According to PET-OMAD-S (machine-learned potential), monoclinic Ca3Sn2PbTe6 (space group C2/m) has a volume of 31.7 Å³ per atom. At the DFT-PBEsol level, tetragonal ordered Ga0.2Sc0.8N (space group I-4) shows a hole mass (harmonic mean over directions) of 2.557 m_e, a shear modulus (Hill average) of 45.37 GPa, a Young's modulus (Hill average) of 123.9 GPa, an elastic constant C11 of 203.0 GPa, an elastic constant C12 of 119.4 GPa and an elastic constant C13 of 138.4 GPa.